Calculated properties

## monoclinic HfO2 [P21/c], Mg on Hf's site next to interstitial H, in its lowest form at each charge
r2SCAN meta-GGA results
remark: not checked against measurements
defect relaxation volume in charge state -1 at EF = E_VBM: 1.9 Å³
defect relaxation volume in charge state -1 at EF = E_CBM: 1.0 Å³
strain derivative of the defect formation energy, dE_f/dε, for biaxial tension in the (001) plane, q = -1, EF at the VBM: -26 meV/%
linear coefficient of E_f(ε) for uniaxial stress in the [100] direction, ε > 0 in tension, charge state -1, εF at the VBM: -67 meV/%

## gaseous SiMe2(NH2)2⁺, doublet, cation of: diaminodimethylsilane
ωB97X-D3(BJ) results
centre-to-ligand Si–C distance: 1.832 Å
centre-to-ligand Si–N distance: 1.766 Å
C-Si-C bond angle: 120 deg
C–Si–N valence angle: 111 deg
N-Si-N bond angle: 89 deg

## gaseous CoCl
PBE0-D3(BJ) results
energy of the quintet relative to the triplet: 35.1 kJ/mol
energy of the broken-symmetry singlet relative to the triplet: 75.9 kJ/mol

## clean Si(100)-p(2×2) with buckled dimers, C atom (bonded to 3 H and C) of intact adsorbed EtOH, θ = 0.85 nm⁻²
PBEsol ΔSCF on r2SCAN+rVV10 geometries results
C 1s core ionization energy (relative to the vacuum level of the surface with no adsorbate, calibrated using one experimental peak): 290.96 eV

## IrCp(CO) adsorbed on Ir(211)
rev-vdW-DF2 results
remark: this method missed its lab check
formation energy referenced to solid Ir and gas-phase CH₄, H₂O and H₂: 4.41 eV

## β-Si₃N₄ [P6₃/m], B_Si–C_Si complex, charge 0, C1 symmetry, local vibrational mode: the 3rd highest of 5, in a phonon gap
RPBE at r2SCAN's lattice results
remark: its lab check passed, but had no case like this
harm. freq.: 827 cm-1

## non-crystalline SiOCN with 11 atom % H (represented by Si₄₀O₄₀N₁₈C₁₀H₁₄), one NO molecule
PBE0-D3(BJ) on r2SCAN+rVV10 geometries results
remark: not checked against measurements; the glass is a bond-switching model; the search can miss sites where the gas takes an electron or reacts
E_sol (most stable site, vs. free gas, < 0 if bound, median of 5 cells): -0.31 eV

## HCl-treated TiO₂ anatase (101) (bare before treatment, 7.8 HCl/nm² adsorbed), periodic surface cell, 1.16 nm² in area
RPBE//r2SCAN+rVV10 results
shift of the vacuum level from the unmodified surface, relative to the potential deep in the slab: 0.92 eV

## CH₂CC on Al-terminated θ-CuAl₂(001)
r2SCAN+rVV10//rev-vdW-DF2 results
remark: the same calculation in rev-vdW-DF2 missed its lab check; the surface itself rearranges
formation energy relative to CH₄(g) and H₂(g): 4.27 eV

## amorphous Al₂O₃ with 7.2 OH per 100 Å² of surface, reaction Mo(C6H6)2 → Mo(C6H6)* + C6H6 at a full inhibitor layer of aniline (bound by aniline + OH* → C6H6N* + H2O; 4.5 per nm²), less one molecule per cell,, at a gas pressure of 10 Pa, in a 1.11 nm² simulation cell
transition-state theory on rev-vdW-DF2//r2SCAN+rVV10 results
remark: not checked against measurements; from a constrained structure, not a true saddle; one patch of a glass that a learned potential made; the constraint may raise the top; the slab has a lower form; with estimated vibrations
lg(k/s⁻¹) for the reaction starting from the adsorbed state, 250 °C: -35.4

## gaseous BF(OH), name: fluoro(hydroxo)boron
B2GP-PLYP-D3(BJ)//ωB97X-D3(BJ) results
remark: not checked against measurements
vertical IP: 9.35 eV
adiabatic ionisation energy: 7.60 eV
vertical electron affinity EA_v: 0.39 eV
EA_adiab: 0.67 eV
VDE (anion): 1.03 eV

## AlN(0001), with NH2 on three in four of the top Al atoms and NH3 on the rest, after adsorbing 6.0 HF per nm², 1.00 nm² cell
r2SCAN+rVV10 results
remark: from a provisional projection; the polar slab has an unscreened field
average H–N ICOHP of added H bonded to 1 N: -8.74 eV
average H–N ICOBI of added H atoms coordinated to 1 N: 0.84